First-principles data

With r²SCAN, we obtain for Ag4Sn3Se8 (space group R-3m) ((11-20) plane strained biaxially by -1.6%) a density of states within about 0.4 eV of the Fermi energy of 0.255 states/eV per atom, an E(ε) − E(0) of 3.718 meV atom⁻¹ and an average in-plane stress (tensile positive) of -1.479 GPa.
With PBEsol+SOC, we obtain for Co (space group Pm-3n) a magnetization M of 1.7 Bohr magnetons per atom. In experiments on Co (fcc), the saturation moment per atom is 1.75 μB (extrapolated from high-temperature measurements on pure Co, magnetization).
Calculations on FeAu (space group R-3m) (no spin) with GGA-PBEsol yield an average volume per atom of 14 Å3/atom.
Calculations on hexagonal Co2Ge (space group P6_3/mmc) with GGA-PBEsol yield a unit-cell parameter a of 3.943 angstrom, a unit cell dimension c of 4.923 angstrom, a ρ of 9.542 g/cm³ and an average nearest-neighbor distance of 2.338 angstrom. Experimentally, it has a = 3.917, c = 5.045 Å (NiAs type) and a density of 8.91 g/cm³ (hexagonal).